With r²SCAN, we obtain for LiSc2Ga (Fm-3m) an atomic volume of 19 Å³ per atom. With r²SCAN, we obtain for BaPdAs2 (Cmcm) a ΔHf of -0.9 eV atom⁻¹. With r²SCAN, we obtain for Ti2PtC (P63/mmc) a ΔHf of -0.9 eV atom⁻¹. Calculations on Cs6OI2 (Fm-3m) with r²SCAN yield an atomic volume of 57 Å³ per atom.